DFT results

* oxygen vacancy in amorphous mixed In–Ga oxide, metal ratio In:Ga = 2:1, average of all samples: HISS + transition-state theory with r2SCAN prefactors (remark: a learned potential made the glass; not checked against measurements) log₁₀ D_eff (cm² s⁻¹) at 100 °C, accounting for trapping in charge state 0, with the Fermi level at the conduction-band minimum -21.6, log₁₀ D_eff (cm² s⁻¹) at 200 °C, accounting for trapping in charge state 0, with the Fermi level at the conduction-band minimum -17.2, log₁₀ D_eff (cm² s⁻¹) at 300 °C, accounting for trapping in charge state 0, with the Fermi level at the conduction-band minimum -14.4, log₁₀ D_eff (cm² s⁻¹) at 400 °C, accounting for trapping in charge state 0, with the Fermi level at the conduction-band minimum -12.3
* H at an interstitial site in low-density amorphous InGaZnO4, ρ = 5.53 g cm⁻³, S6 (168-atom structural model): r2SCAN + transition-state theory (remark: a learned potential made the glass; the activation energy is too high, to judge by measurements) log₁₀(D / cm² s⁻¹) in charge state +1 at 100 °C -19.8, log₁₀(D / cm² s⁻¹) in charge state +1 at 200 °C -16.3, log₁₀(D / cm² s⁻¹) in charge state +1 at 300 °C -14.0, log₁₀(D / cm² s⁻¹) in charge state +1 at 400 °C -12.4
* interstitial H in amorphous In-Zn oxide (In:Zn = 2:1), 168-atom sample no. 8: HSE06 (relaxed in HSE06) + transition-state theory with r2SCAN prefactors (remark: a learned potential made the glass; the activation energy is too high, to judge by measurements; corrected for the glass's own relaxation) log₁₀(D / cm² s⁻¹) in charge state +1 at 100 °C -18.0, log₁₀(D / cm² s⁻¹) in charge state +1 at 200 °C -14.3, log₁₀(D / cm² s⁻¹) in charge state +1 at 300 °C -12.0, log₁₀(D / cm² s⁻¹) in charge state +1 at 400 °C -10.3
* an O vacancy in amorphous In-Ga-Zn oxide (In:Ga:Zn = 5:1:3), 168-atom sample no. 5: HISS + transition-state theory with r2SCAN prefactors (remark: a learned potential made the glass; not checked against measurements) log₁₀(D / cm² s⁻¹) in charge state +2 at 100 °C -20.0, log₁₀(D / cm² s⁻¹) in charge state +2 at 200 °C -16.4, log₁₀(D / cm² s⁻¹) in charge state +2 at 300 °C -13.9, log₁₀(D / cm² s⁻¹) in charge state +2 at 400 °C -12.2